DFT results

| Crystal | System | Functional | Remark | Result |
|---|---|---|---|---|
| hydroxylated monoclinic HfO₂(1̄11) with terminal and bridging OH densities of 2.3 and 2.3 nm⁻² respectively | gain peak (mostly the O-H stretch of OH bonded to Hf) in the infrared difference spectrum (after less before, reacting groups only, field normal to the surface, 20 cm-1 line width) of the step (O)2HfCl2* + H2O → (O)2HfCl(OH)* + HCl (earlier: HfCl4 binds at O-H and loses Cl as HCl, then the grafted group loses Cl as HCl to another O-H), 1.3 nm² per periodic cell | r2SCAN+rVV10 | such values missed their lab check in r2SCAN+rVV10; the product may have lower forms | ω_harm 3809 cm^-1 |
| SiH2I adsorbed on Si-terminated tetragonal WSi2(112) | - | r2SCAN+rVV10//rev-vdW-DF2 | the same calculation in rev-vdW-DF2 missed its lab check; some starts fell apart, so it may be short-lived | formation energy E_f with respect to gaseous SiH₄, HI and H₂ -1.85 eV |
| gaseous SbBr2 | name: antimony dibromide | B2GP-PLYP-D3(BJ)//ωB97X-D3(BJ) | not checked against measurements | vertical ionization potential 8.08 eV; adiabatic ionization potential 8.05 eV; electron affinity (vertical) 1.69 eV |
| free-standing (010) slab of monoclinic (P21/c) ZrO₂ with 6 cation layers | HCl uptake: 1 per 27 Å² per face | r2SCAN+rVV10 | not checked against measurements; sensitive to the arrangement of H; the k-mesh can miss a band edge | electron affinity measured from the bulk EC to the mean of the two surface vacuum levels 4.22 eV |